Calculated properties

ordered Hf0.5Ti1.5Ga [Pmc2_1, #26], Ti_{Ga}^0 defect (next to 1 Hf and 8 Ti), relative to the pure elements, supercell of 24 atoms by PET-OMAD-S (machine-learned potential) → formation energy 1.75 eV
Hf4C2SbAs (11-20) [P-6m2, #187], slab thickness = 8.4 Å by DFT-PBEsol → work function Φ 3.95 eV
Hf3TiC4 [C2/m], Ta substituting for Ti, 1 in 6 by DFT-HSE06 → electronic DOS in a window of about ±0.4 eV centered on the Fermi energy 0.108 states/eV per atom
BiIrY (10-10) [P-62m, #189], slab thickness = 13.1 Å by DFT-r2SCAN → E_surf 1.03 J/m^2
SnIn2Ti5 (100) [I4/mmm, #139], slab thickness = 8.3 Å by DFT-HSE06 → calculated energy gap 0.00 eV
ordered Hf1.5Ti1.5CN2 [P3m1, #156], Zr_{Hf} defect (site 3 of 3), site fraction 1/12 by r²SCAN+SOC → ΔE_sub 0.16 eV
MoW2HfSi8 [Fmmm, #69], Al_{Si} defect (next to 1 Mo, 5 Si and 4 W), site fraction 1/16 by DFT-r2SCAN → electronic DOS in a window of about ±0.4 eV centered on the Fermi energy 0.293 states/eV per atom
ordered NbAs0.25P0.75 [Cm, #8], Sb_{As} defect (site 1 of 2), site fraction 1/4 by HISS (remark: doubtful: the average over energy may be far from the value at the Fermi level itself, and can even change the other way) → electronic DOS in a window of about ±0.4 eV centered on the Fermi energy 0.146 states/eV per atom
AlAg6 [C2/m, #12], Pt_{Ag} defect (next to 11 Ag and 1 Al), site fraction 1/24 by DFT-HSE06 → ΔE_sub -0.51 eV
CrW5 [C2/m, #12] by DFT-r2SCAN → electronic DOS in a window of about ±0.2 eV centered on the Fermi energy 0.459 states/eV per atom
Al2Ga6N5As3 [P1, #1], Ga_{Al}^0 defect (next to 4 N), 32-atom simulation cell by SOGGA → electronic DOS in a window of about ±0.4 eV centered on the Fermi energy 0.061 states/eV per atom
WMoS3Se [P-6m2], Ti substituting for W (site 2 of 2), 1 in 6 by PBEsol0 → calculated widest DOS gap near the Fermi level E_F 0.311 eV, calculated HOMO-LUMO gap 0.000 eV
Fe9Mn7 [Pm-3m, #221], Zn_{Mn} defect (site 3 of 3), site fraction 1/14 by DFT-r2SCAN → electronic DOS in a window of about ±0.4 eV centered on the Fermi energy 0.852 states/eV per atom, spin polarization P close to the Fermi level -9.36 %, maximum atom-resolved spin moment 3.025 μ_B
Ga6Rh4Y [P-6m2, #187], Co_{Rh} defect (10-fold site), site fraction 1/12 by DFT-r2SCAN → ΔE_sub 1.32 eV
Cr6Ta7 (10-11) [R-3m, #166], slab thickness = 12.6 Å by DFT-r2SCAN → electronic DOS in a window of about ±0.2 eV centered on the Fermi energy 0.925 states/eV per atom
In2Al4P3Sb3 [P3m1], Cd substituting for In (next to 3 P and 1 Sb), 1 in 8 by vdW-DF (remark: doubtful) → cell spin magnetic moment 0.000 μ_B, maximum atom-resolved spin moment 0.000 μ_B
Sn2Se3 [R-3m, #166], free-standing 2D crystal, 3 monolayers by rVV10 → work function Φ 5.33 eV
Ga4Pd2PtBa [R-3m, #166], Pd_{Ga}^0 defect (4-fold site), relative to the pure elements, supercell of 32 atoms by PET-OMAD-S (machine-learned potential) → formation energy 0.35 eV
ScBaP2O8 [P-3m1, #164] by DFT-r2SCAN → unit-cell edge length a 5.278 Å, c-axis length 7.428 Å
ordered Hf0.5Zr0.5N [C2/m, #12] by SevenNet-0 (machine-learned potential) (remark: without LO-TO splitting) → top zone-centre optical mode 625 cm^-1
TeSe2, Ga_{Te} defect in a sheet, site fraction 1/16 by DFT-HSE06 → ΔE_sub -1.01 eV
HfSe2 [R-3m, #166], free-standing 2D crystal, 1L nanosheet by SCAN+rVV10 → electron affinity 4.95 eV
Ga4PdPtSc2 (010) [Amm2, #38], slab thickness = 6.3 Å by PBEsol+DMFT → calculated energy gap 0.00 eV
Be2Sn2P2BiSb [P1, #1] by AM05 (remark: doubtful: the gap is so narrow that the bands may be crossed or inverted) → calculated energy gap 0.02 eV
AlGa2YN4 [Pmm2, #25] by PET-MAD-S 1.6 (machine-learned potential) → bulk modulus 165 GPa
ordered CdSe0.5Te0.5 [P3m1, #156] by DFT-HSE06 → calculated widest DOS gap near the Fermi level E_F 1.049 eV, calculated HOMO-LUMO gap 1.049 eV
Sc3HfAl8 [Cm], neutral Al vacancy (site 4 of 4), 36-atom cell, from the pure elements by DFT-r2SCAN → formation energy 2.21 eV
InAuSc, (11-20)-oriented slab, ca. 9 Å thick, outermost indium exchanged for aluminum by DFT-r2SCAN → electronic DOS in a window of about ±0.2 eV centered on the Fermi energy 0.997 states/eV per atom
TlPdY [P31m, #157], Y_{Pd}^0 defect (next to 3 Tl and 6 Y), 27-atom simulation cell by DFT-PBEsol → electronic DOS in a window of about ±0.4 eV centered on the Fermi energy 0.601 states/eV per atom
Sn4Y3La [Cm, #8] by MACE-MPA-0 (machine-learned potential) → cell volume per atom 28.9 A^3/atom
InPd2Ti2 (100) [P4/mbm, #127], slab thickness = 11.0 Å by r²SCAN+SOC → electronic DOS in a window of about ±0.2 eV centered on the Fermi energy 1.029 states/eV per atom
Mo4TaS6Se4 [Cm, #8], Bi_{Se} defect (site 2 of 4), site fraction 1/8 by HSE06+D3(BJ) → electronic DOS in a window of about ±0.4 eV centered on the Fermi energy 0.173 states/eV per atom